Al₅Ni₂V in I4/mmm
functional: r2SCAN
interband ε2 (0.5 eV): 31
interband ε2 (0.75 eV): 26
interband ε2 (1 eV): 22
interband ε2 (1.25 eV): 23
interband ε2 (1.5 eV): 23
interband ε2 (2 eV): 26

SnInCu in F-43m
functional: r2SCAN
interband ε2 (3 eV): 7.9
interband ε2 (5 eV): 4.9

Al₃TaTi₂ in Cmmm
functional: r2SCAN
interband ε2 (0.5 eV): 63
interband ε2 (0.75 eV): 32
interband ε2 (1 eV): 28
interband ε2 (1.25 eV): 24
interband ε2 (1.5 eV): 21
interband ε2 (2 eV): 16

Zn₄ScCa₃ in P4/mmm
functional: r2SCAN
interband ε2 (0.5 eV): 69
interband ε2 (0.75 eV): 48
interband ε2 (1 eV): 17
interband ε2 (1.25 eV): 12
interband ε2 (1.5 eV): 11
interband ε2 (2 eV): 8.3

Sc2MgNb in Cmmm
functional: r2SCAN
interband ε2 (0.5 eV): 60
interband ε2 (0.75 eV): 54
interband ε2 (1 eV): 40
interband ε2 (1.25 eV): 26
interband ε2 (1.5 eV): 24
interband ε2 (2 eV): 19

MoSc₂BiO₈ in Cmmm
functional: r2SCAN
interband ε2 (0.5 eV): 0.00
interband ε2 (0.75 eV): 0.00
interband ε2 (1 eV): 0.00
interband ε2 (1.25 eV): 0.01
interband ε2 (1.5 eV): 0.07
interband ε2 (2 eV): 1.1

Zn₇Au₂Ag₂ in C2/m
functional: r2SCAN
interband ε2 (0.5 eV): 95
interband ε2 (0.75 eV): 44
interband ε2 (1 eV): 26
interband ε2 (1.25 eV): 25
interband ε2 (1.5 eV): 23
interband ε2 (2 eV): 17

La₃B₂N₃ in P2/m
functional: r2SCAN
interband ε2 (0.5 eV): 12
interband ε2 (0.75 eV): 13
interband ε2 (1 eV): 8.6
interband ε2 (1.25 eV): 5.5
interband ε2 (1.5 eV): 5.8
interband ε2 (2 eV): 6.5

La3Pt4Cu2 in C2/m
functional: r2SCAN
interband ε2 (0.5 eV): 55
interband ε2 (0.75 eV): 37
interband ε2 (1 eV): 24
interband ε2 (1.25 eV): 14
interband ε2 (1.5 eV): 13
interband ε2 (2 eV): 18

MoMgSc in P4/nmm
functional: r2SCAN
interband ε2 (3 eV): 14
interband ε2 (5 eV): 8.2

SnGa₃Ag₄Ba₂ in P-4m2
functional: r2SCAN
interband ε2 (0.5 eV): 77
interband ε2 (0.75 eV): 47
interband ε2 (1 eV): 31
interband ε2 (1.25 eV): 28
interband ε2 (1.5 eV): 26
interband ε2 (2 eV): 15

Y2Ag5Zn5 in Pmmm
functional: r2SCAN
interband ε2 (3 eV): 7.8
interband ε2 (5 eV): 6.3